Computed values

| Compound | Space group | Theory | Result |
|---|---|---|---|
| MnCoB2 | Pmn21 | SevenNet-l3i5 (machine-learned potential) | cell volume per atom 8.0 Å^3/atom |
| cubic NbIr3 | Pm-3m | PBEsol | DOS within ~0.2 eV of EF 0.389 states/eV per atom; mean Fermi speed 6.103 10⁵ m/s; G_VRH 221.8 GPa; VRH Young's modulus 549.2 GPa; single-crystal elastic constant C11 569.5 GPa; single-crystal elastic constant C12 238.7 GPa |